[r²SCAN] KHg2 (Imma), (100) surface, 10.2 Å film: workfunction = 2.92 eV